C16H14O5 (P-1)
functional: r2SCAN+rVV10
hole effective mass at 21° from [1−10]: 3.0 m_0
hole effective mass at 20° from [110]: 9.3 m_0
m* of holes at 7° from the normal to (001): 31 m_0

ScCoSi2 (Pnma)
functional: r2SCAN
mean imaginary dielectric constant ε₂ due to interband transitions at wavelengths of 800 to 2500 nm: 20

Y3Mg2 (R-3c)
functional: r2SCAN
Y local moment: 0.15 Bohr magnetons

Br1 In2 S1 (C2/m)
functional: r2SCAN+rVV10
E_form: -0.7 eV atom⁻¹